Simulation summary

cubic cobalt disilicide (111)/monoclinic hafnium oxide (10-1) stack by r2SCAN+rVV10 (remark: this method failed a lab check: work of separation) → W_sep 1.43 J/m2